Formula; Space group; Case; Method; Remark; Result
Y2VAsO8; I-4m2, no. 119; -; mBEEF; -; "hole mass (harmonic mean over directions) 4.132 m_e; energy of mixing from YVO4 and YAsO4 in the I41/amd structure -0.219 meV/atom"
WAg5; R32, no. 155; -; MACE-MPA-0 (machine-learned potential); -; "shear modulus (Hill average) 43.72 GPa; Young's modulus (Hill average) 116.3 GPa; elastic constant C11 188.7 GPa; elastic constant C12 87.97 GPa; elastic constant C13 72.20 GPa; elastic constant C33 185.7 GPa"
PbGe8Si3; P3m1, no. 156; -; DFT-LDA; without LO-TO splitting; highest zone-center phonon frequency 391 cm-1
Y2HfTi3Ir4; C222; -1.6% uniaxial strain along [100]; r2SCAN+SOC; -; "density of states within about 0.2 eV of the Fermi level 0.915 states/eV per atom; energy relative to the unstrained cell 2.479 meV/atom; uniaxial stress, positive in tension -2.229 GPa"
MgZnSn2P3Sb; P1; -; PBEsol+D3(BJ); -; volume 25 Å³/atom
ordered CdS0.25Se0.5Te0.25; P-4m2, no. 115; -; DFT-LDA; -; formation energy -0.5 eV/atom
ordered Cd0.6Zn0.4S0.8Se0.2; R3m, no. 160; uniaxial strain ∥ [11-20]: -1%; MACE-MPA-0 (machine-learned potential); without LO-TO splitting; highest zone-center phonon frequency 307 cm-1
Re2CoSn3; Cmmm, no. 65; -; GGA-PBEsol; -; bulk modulus 165 GPa
MgIrZn2; P4/mmm, no. 123; -; HSE; -; volume 15 Å³/atom
LaMo2Si2C; P4/mmm, no. 123; uniaxial strain ∥ [110]: +2.4%; vdW-DF3-opt2; -; volume 16 Å³/atom
NiCu2Al3; Cmmm, no. 65; -; GGA-PBEsol; -; bulk modulus 148 GPa
K2Cd2OSe2; C2/m; -3% biaxial strain in the (010) plane; HSE; -; lowest optical phonon at the zone centre (negative if imaginary) 67.51 cm⁻¹
MnAsSe4; P-1, no. 2; -; HSEsol; -; computed band gap 0.0 eV
Lu4SnC2As; P-6m2, no. 187; -; r²SCAN; -; "density of states within about 0.2 eV of the Fermi level 0.215 states/eV per atom; shear modulus (Hill average) 65.22 GPa; Young's modulus (Hill average) 159.5 GPa; elastic constant C11 176.2 GPa; elastic constant C12 62.96 GPa; elastic constant C13 43.58 GPa"
Ta3TiV2N6; P-6; -; SCAN+rVV10; -; density of states within about 0.4 eV of the Fermi level 0.167 states/eV per atom
PdP2O6; Pmna, no. 53; +3% strain along [100], no Poisson relaxation; r2SCANh; -; computed smallest direct gap 3.178 eV
ordered HfSn0.5Si0.5O4; Cmm2, no. 35; -; GGA-PBEsol; -; computed band gap 2.9 eV
HfTiN2S; I4mm, no. 107; -; HSE; without LO-TO splitting; highest zone-center phonon frequency 684 cm-1
SrBeSbH; P3m1, no. 156; -; PET-MAD-S 1.6 (machine-learned potential); -; "elastic constant C44 36.30 GPa; Poisson's ratio (Hill average) 0.196; longitudinal speed of sound in a polycrystal 4.515 km/s; transverse speed of sound in a polycrystal 2.776 km/s; elastic Debye temperature 340.9 K"
CuHg2InTe4; I-42m, no. 121; -; PET-OMAD-S (machine-learned potential); -; formation energy -0.2 eV/atom
Sb2S2Te; R-3m, no. 166; +1.5% equibiaxial strain in (0001); optB86b-vdW; -; computed smallest direct gap 0.726 eV
MgMo2O4; Fd-3m, no. 227; under 6 GPa pressure; PET-OMAD-S (machine-learned potential); -; volume 11 Å³/atom
ordered Ga0.25Al0.75N; I-42m, no. 121; -; PET-OMAD-S (machine-learned potential); -; bulk modulus 191 GPa
ordered In0.5Al1.5NAs; P3m1, no. 156; -; PBEsol+D3(BJ)+SOC; -; computed band gap 0.0 eV